DFT results

BiSbOS2 in Cm by WC → mixing energy relative to Bi2OS2 and Sb2OS2 in the C2/m structure -2.615 meV atom⁻¹
Ti2Ta5 in I4/mmm, neutral carbon interstitial, 35-atom host supercell by r²SCAN → near-Fermi-level density of states (DOS, window half-width ≈ 0.4 eV) 1.306 states/eV per atom
TaWMo2P4 in P3m1, (11-20) surface, 8.1 Å film by r2SCAN+SOC (remark: doubtful: it includes the strain energy of another functional's geometry) → specific surface energy 2.56 J m-2
Zr5Al in P-62m by rMS-RPBEl → formation energy from the elements -0.14 eV per atom
Na2FeBr4 in Cmmm, substitutional chlorine on the bromine site (4-fold site), 1 out of 16 by SCAN+rVV10 → total spin moment ms of the cell 16 μB, largest local magnetic moment (spin contribution) 3.604 μB
Cs2PoAt6 in Fm-3m by r²SCAN → a-axis length 12.27 Å
MgCoAs in Pnma by r2SCAN+rVV10 (remark: doubtful: it includes the strain energy of another functional's geometry) → formation energy from the elements -0.36 eV per atom
In4GaP2As3 in P1, substitutional germanium on the phosphorus site (next to 1 Ga and 3 In), 1 out of 6 by r²SCAN (remark: doubtful) → substitutional energy 1.47 eV